Computed values

PbSn2PoTe2 in Pnma; HSE06 with spin-orbit coupling where it matters, over all directions; effective mass of electrons 0.20 m₀
ZnV4S8 in F-43m, carriers: electrons; HSE06 with spin-orbit coupling where it matters (remark: without spin-orbit coupling); effective mass of electrons 4.43 m₀
ordered Sb2Se0.5S2.5 in Pmn21, no. 31, carriers: electrons; HSE06 with spin-orbit coupling where it matters, over all directions; effective mass of electrons 0.46 m₀
HfS4Sn2 in Pnma, no. 62; r2SCAN+rVV10, without spin-orbit coupling, over all directions; effective mass of electrons 0.68 m₀
ScAl3C3 in P63/mmc; HSE06 with spin-orbit coupling where it matters, over all directions; effective mass of electrons 0.37 m₀
Bi4Pb7Se13 in C2/m, no. 12; HSE06 with spin-orbit coupling where it matters, over all directions; effective mass of electrons 0.16 m₀
LiZnGaO3 in C222; DFT (r2SCAN); effective mass of electrons 0.34 m₀
InNO4 in P2/c, no. 13; HSE06 with spin-orbit coupling where it matters; effective mass of electrons 0.54 m₀
CsZnInAs2 in Pnma, carriers: electrons; HSE06 with spin-orbit coupling where it matters, over all directions; effective mass of electrons 0.07 m₀
Lu2Sn2O7 in Fd-3m; r2SCAN, without spin-orbit coupling, over all directions; effective mass of electrons 0.34 m₀
NdOPZn in R-3m, no. 166; HSE06 with spin-orbit coupling where it matters, over all directions (remark: without spin-orbit coupling); effective mass of electrons 0.66 m₀
F3PbTl in Pnma, no. 62, carriers: both; HSE06 with spin-orbit coupling where it matters; effective mass of electrons 0.69 m₀
I2SbScTe2 in C2/m, no. 12, carriers: electrons; HSE06 with spin-orbit coupling where it matters, over all directions; effective mass of electrons 0.50 m₀
HfSSe2 in P21/m, no. 11, carriers: both; HSE06 with spin-orbit coupling where it matters, over all directions; effective mass of electrons 0.23 m₀
Ba2O2S2Sn in I4/mmm, no. 139; r2SCAN+rVV10, without spin-orbit coupling, over all directions; effective mass of electrons 0.28 m₀
As4Nb2O20WZr in P4, no. 75; r2SCAN+rVV10, without spin-orbit coupling, over all directions; effective mass of electrons 2.19 m₀